At the r2SCAN ΔSCF level, the Si(N)-O(N) complex in β-Si₃N₄ (charge 0, on the N site with 3 Si at 1.73 to 1.74 Å, atom: N with 3 Si at 1.72 to 1.75 Å, 2.8 Å from the defect) (remark: such values missed their lab check) shows a core-level N 1s binding-energy shift (relative to the same site in the perfect crystal) of 0.31 eV, a core-level N 1s binding-energy shift (relative to the mean over N's sites in the perfect crystal) of 0.41 eV, an initial-state part of the N 1s shift (relative to the same site in the perfect crystal) of 0.31 eV and a final-state (screening) part of the N 1s shift (relative to the same site in the perfect crystal) of 0.00 eV.
At the transition-state theory on optB88-vdW//r2SCAN+rVV10 level, tetrakis(dimethylamido)hafnium adsorbed on a full inhibitor layer of benzenethiol (bound by PhSH → C6H5* + S* + ½ H2; 2.0 per nm²), less one molecule per cell, on W(110) (clean surface) (cell footprint 1.48 nm²) (remark: not checked against measurements; with estimated vibrations) shows a Arrhenius activation energy of molecular desorption (250 °C) of 1.50 eV, a log10 of the rate constant of molecular desorption in s⁻¹ (150 °C) of 5.8, a log10 of the rate constant of molecular desorption in s⁻¹ (250 °C) of 9.3 and a log10 of the rate constant of molecular desorption in s⁻¹ (350 °C) of 11.6.
At the harmonic transition-state theory on rev-vdW-DF2 level, the reaction HCOOH* → HCOO* + H* on Ir(111) (remark: this method missed its lab check on barriers) shows a log10 of the forward rate constant in s⁻¹ (200 °C) of 10.0, a log10 of the forward rate constant in s⁻¹ (300 °C) of 10.5, a log10 of the forward rate constant in s⁻¹ (400 °C) of 10.9, a log10 of the backward rate constant in s⁻¹ (300 °C, per site at unit coverages) of 5.1 and a log10 of the reaction probability per collision from the gas (300 °C) of -0.3.
According to ωB97M-V//ωB97X-D3(BJ), the gas-phase dissociation Nb(NtBu)Cl2⁻ → Nb(NtBu)Cl + Cl⁻ (remark: not checked against measurements; a ground state's spin is unsure) has a dissociation energy at 0 K of 3.07 eV.
At the ωB97M-V//ωB97X-D3(BJ) level, the reaction MoO₂(OH)(g) → MoO₂(g) + OH(g) (remark: not checked against measurements) shows a bond dissociation energy at 0 K of 4.85 eV.
At the r2SCAN-D4//ωB97X-D3(BJ) level, the gas-phase dissociation ZnCl(OPh) → Zn(OPh) + Cl (remark: not checked against measurements) shows a bond dissociation energy at 0 K of 4.40 eV.
At the ωB97M-V//ωB97X-D3(BJ) level, gaseous Ir(CO)(PH3) (name: carbonyl(phosphine)iridium) shows a Ir 5d share of the extra electron's orbital in the relaxed anion of 76 %, a Ir 6s share of the extra electron's orbital in the relaxed anion of 18 % and a root-mean-square radius of the extra electron's orbital in the relaxed anion of 1.4 Å.
At the optB86b-vdW level, a 3-layer stack of α-In2Se3 (fourfold side down) in AbBcA CbBaC AbBcA stacking (anion positions in capital letters, lowest atomic plane first) (remark: not checked against measurements; rough, as the gap is nearly or fully closed) shows a spacing between the facing atomic planes of layers 1 and 2 (from the bottom) of 2.964 Å and a spacing between the facing atomic planes of layers 2 and 3 (from the bottom) of 2.960 Å.
According to r2SCAN+rVV10, MoOCl₄ adsorbate on a distorted, bare cubic TaN(100) slab (molecular adsorbate, areal density 0.65 nm⁻²) (remark: partly dissociated, with a bond stretched by over 18%; the thin slab distorts; the surface is metastable, as it has a lower form; at best metastable, as a reacted form is lower in r2SCAN+rVV10) has a shortest bond from adsorbate Mo to surface Ta of 2.74 Å, a shortest bond from adsorbate Cl to surface Ta of 2.40 Å, a shortest bond from adsorbate Mo to surface N of 2.22 Å, a shortest bond from adsorbate O to surface Ta of 1.85 Å, a largest change in Mo-O bond length on adsorption of 0.370 Å and a largest change in Mo-Cl bond length on adsorption of 0.272 Å.
According to BEEF-vdW on rescaled rev-vdW-DF2 geometries, the F_Si defect in the first atomic layer of Si-terminated t-WSi₂(112) (F moves off-site on relaxation) (remark: the same calculation in rev-vdW-DF2 missed its lab check on pure metals) has a substitution energy (F taken from gaseous HF minus ½ H2, Si returned to solid Si) of -0.25 eV and a segregation energy (from the like site 4.4 Å deep, negative if this site is favored) of -3.79 eV.
At the HSE level, a vacancy of As in zinc-blende GaAs (F-43m) (net spin 0 μB at charge +1 and 1 μB at charge 0) (remark: one charge is never the lowest (negative U); such values missed their lab check) shows a relaxation energy (charge +1, from the geometry of charge 0) of 0.39 eV, a Huang Rhys factor (charge +1, from the geometry of charge 0) of 33, an effective phonon energy (charge +1, along the +1/0 configuration coordinate) of 11 meV, a relaxation energy (charge 0, from the geometry of charge +1) of 0.47 eV, a Huang Rhys factor (charge 0, from the geometry of charge +1) of 38 and an effective phonon energy (charge 0, along the +1/0 configuration coordinate) of 12 meV.
At the r2SCAN on r2SCAN+rVV10 geometries level, a C atom (bonded to 2 H, C and Si) of intact adsorbed (3-aminopropyl)triethoxysilane on hydroxylated (1̄11) surface of monoclinic HfO₂ with 2.3 terminal and 2.3 bridging OH groups per nm² (coverage 0.76 × 10¹⁴ cm⁻²) (remark: partly dissociated, with a bond stretched by over 18%; a bond of the surface opens) shows a Bader charge of C (ground state) of -0.54 e, a Bader charge of C (with the core hole, counting its charge) of -1.29 e and an adsorbate's gain of Bader electrons with the core hole (which overstates the charge transfer) of 0.14.